| compound | case | method | remark | TS energy vs. gas-phase reactant [eV] |
|---|---|---|---|---|
| the reaction Ru(acac)2(CO)2* → Ru(acac)(CO)2* + acac* on Ru(10-15) precovered with 8.9 H per nm² | 1.69 nm² cell, acac: acetylacetonate | r2SCAN+rVV10//rev-vdW-DF2 | the same calculation in rev-vdW-DF2 missed its lab check on clean surfaces' barriers; the barrier may be too high, as the path starts above the reactants' lowest state; any barrier to entering the layer is left out; DFT didn't follow the whole path | -2.72 |
| loss of one H atom from adsorbed HCHO to the Rh(111) surface, leaving HCO* and H*, at a fluorine precoverage of 11.9 atoms per nm² | 1.01 nm² surface supercell | optB88-vdW//rev-vdW-DF2 | the same calculation in rev-vdW-DF2 missed its lab check on clean surfaces' barriers; the barrier may be too high, as the path starts above the reactants' lowest state; any barrier to entering the layer is left out; only an estimate, as no saddle converged | 0.22 |
| the reaction MoCp2Cl2* → Mo(cyclo[CCHCHCHCH])CpCl2* + H* on Mo(110) precovered with 11.4 Si per nm² | 1.75 nm² cell | RPBE//rev-vdW-DF2 | the surface itself rearranges | 1.27 |
| reaction Ir(MeCp)(chd)* → Ir(cyclo[C(CH2)CHCHCHCH])(chd)* + H* on Ir(111) precovered with 5.6 CO per nm² | 1.61 nm² cell, chd: 1,3-cyclohexadiene | rev-vdW-DF2 | this method missed its lab check on clean surfaces' barriers; any barrier to entering the layer is left out | -0.32 |